[ωB97M-V//r2SCAN+rVV10] fluorinated (0001)-oriented alpha-phase Al₂O₃, fluorine areal density 10.2×10¹⁴ cm⁻², ligand transfer F* + Al(CH3)3 → CH3* + AlF(CH3)2, which hands CH3 to a top Al atom (originally bonded to 2 O and 2 F; already with 1 CH3 in place of as many F), A = 1.37 nm² per surface cell (remark: not checked against measurements; the ligand ends on another atom; the starting surface has a lower form): reaction energy from the strongest-bound state located to the separated products = 1.90 eV
[RPBE//r2SCAN+rVV10] (101̄0) face of AlN, otherwise bare, reaction In(CH3)2* → InCH3* + CH3* (decomposition of an adsorbed fragment; the group's CH3 moves to a surface Al atom that is three or more bonds from its site, and its In atom bonds to a surface N atom that is two bonds from its site) at two bonded surface atoms (Al-H and N-In(CH3)2), lateral cell size 1.23 nm² (remark: r2SCAN+rVV10 missed its lab check on barriers; the saddle may be that of another motion): activation energy E_a = 0.15 eV, reverse barrier = 0.34 eV
[HSE06 ΔSCF on r2SCAN+rVV10 geometries] hydroxylated (001) surface of anatase TiO₂ with 4.7 terminal OH groups per nm², surface Ti atom (bonded to 5 O and H; 1.7 Å below the adsorbate-free surface's top heavy atom) beside intact adsorbed trisilylamine, coverage 0.78 × 10¹⁴ cm⁻² (remark: its lab check passed, but had no case like this; the real surface's full reconstruction is left out; less sure for a transition metal in a compound): Ti 2p3/2 BE shift from the substrate signal = -0.14 eV
[optB88-vdW//rev-vdW-DF2] the reaction Mo((CH3)3CN)2(N(CH3)2)2(g) + N2H4(g) → MoN(s) + 2 CH3C(CH2)CH3(g) + 4 HCN(g) + 7 H2(g) + 1/2 N2(g) (remark: this method missed its lab check, putting depositions too far uphill): reaction energy without zero-point or thermal corrections = 7.32 eV, free energy change of the reaction at 200 °C, 1 bar of each gas = -2.25 eV, free energy change of the reaction at 300 °C, 1 bar of each gas = -3.83 eV, free energy change of the reaction at 400 °C, 1 bar of each gas = -5.44 eV
[r²SCAN] Mg substituting for Hf in amorphous Hf₄₁Si₁₁N₄₈, sample mean, one value per site (remark: a learned potential made the glass): q_Bader(Mg) = 1.70 e, volume assigned to magnesium by Bader partitioning of the charge density = 5.4 Å³, local magnetic moment of Mg = 0 μB, distance from Mg to its nearest neighbor = 2.10 angstrom
[LAK on r2SCAN geometries] amorphous In-Ga-Zn oxide (In:Ga:Zn = 5:1:3), O atom (bonded to 2 In and 2 Zn; 2.99 Å from the defect) at an O vacancy with one H 3.0 Å away (charge -1; as H on metal; the missing O was bonded to 1 Ga and 2 Zn; the metals nearest to the vacant site are Ga at 1.6 Å, Zn at 1.7 Å, Zn at 2.0 Å, Zn at 3.0 Å and Zn at 3.2 Å) (remark: such values missed their lab check; a learned potential made the glass; it may ionize in a larger cell; metals trap two of the electrons, and in HSE06 such forms are almost never as stable as charge +1): C_Q (e²qQ/h) of ¹⁷O = 1.39 MHz
[r2SCAN ΔSCF on r2SCAN+rVV10 geometries] adsorbate-free Ru(0001), O atom (bonded to P, and to Ru of the surface) of intact adsorbed BuPO3H2, coverage 0.63 × 10¹⁴ cm⁻² (remark: not checked against measurements): core-level O 1s binding-energy shift (relative to O bonded to P in gaseous BuPO3H2, after adding the adsorbate-free surface's work function) = -0.25 eV, initial-state part of the O 1s shift (relative to O bonded to P in gaseous BuPO3H2, after adding the adsorbate-free surface's work function) = 2.41 eV, final-state (screening) part of the O 1s shift (relative to O bonded to P in gaseous BuPO3H2, after adding the adsorbate-free surface's work function) = -2.66 eV
[HSE06] ordered Hf₀.₅Zr₀.₅O₂ (space group Pc), defect pair of an aluminum-on-zirconium substitution and a scandium-on-hafnium substitution, polar orthorhombic phase, Hf and Zr in alternate (001) planes, charge -1, spin 1/2, about C1 symmetry, nucleus: O with 2 Zr at 2.01 to 2.26 Å and 1 Hf at 2.13 Å, 2.63 Å from the atom with the most spin (remark: this charge is never the stable one): Fermi contact hyperfine coupling a_iso of ¹⁷O = -12.0 MHz, axial component of the ¹⁷O hyperfine tensor, (A∥ − A_iso)/2 = -10.3 MHz, ¹⁷O C_Q = 1.71 MHz, electric field gradient asymmetry parameter = 0.51, Voronoi spin population of the atom = 0.057 electrons, spin-up minus spin-down s occupation in the atom's PAW sphere = 0.002 electrons
[rev-vdW-DF2] Ir(cod)Cp adsorbed on Ir(111) precovered with 1.2 (Cp) per nm², 1.61 nm² cell, cod: 1,5-cyclooctadiene: net Bader charge of the adsorbate = 0.05 e, adsorbate-induced work function change = -0.34 eV, largest harmonic frequency of the adsorbed species = 3152 cm^-1
[rev-vdW-DF2] SiH₂I₂ on Ru/Si-terminated CsCl-type RuSi(110) precovered with 14.4 Si atoms per square nanometre, lateral cell area: 0.97 nm²: d(I–Si) in the adsorbate = 2.46 angstrom, d(Si–H) in the adsorbate = 1.49 angstrom
[TASK] interstitial H near the interface of amorphous Al2O3 on SnO(001), 0.0 Å into SnO from interface 1, bonded to 1 O in charge state +1 and to 1 Sn in charge state -1 (remark: one site in one model; one charge is only metastable; its depth differs with its charge; the same calculation in HSE06 missed its lab check): +1/-1 trap level above the SnO valence band edge = 0.86 eV
[r2SCAN+rVV10] wurtzite-phase Zn₀.₆₇Mg₀.₃₃O (0001) layer between two grounded Hf-terminated HfN (111) contacts, monodomain film with 8 cation planes, chemically ordered with the minority cation in zigzag chains, lattice mismatch taken up by straining the rocksalt HfN (remark: not checked against measurements; an interface reacted; carriers spilled into the film in r2SCAN+rVV10, so barriers and fields reflect a pinned band edge, not the interface): mid-film out-of-plane polarization as a fraction of the bulk value = 96 %